Simulation summary

CoGe (P6₃/mmc, hexagonal) was studied in DFT-LDA, where its ΔEf equals -0.3 eV atom⁻¹. NaHgSb (P6₃/mmc, hexagonal) was studied in DFT (PBE), where its ΔEf equals -0.2 eV atom⁻¹. Within DFT (PBE), LiVO₂ (R3m, rhombohedral) (remark: doubtful) is found to have a ΔEf of -2.2 eV atom⁻¹. Within PW91, BaAl₂ZrO₆ (P4/mmm, tetragonal) (remark: doubtful: it includes the strain energy of another functional's geometry) is found to have a ΔEf of -3.0 eV atom⁻¹.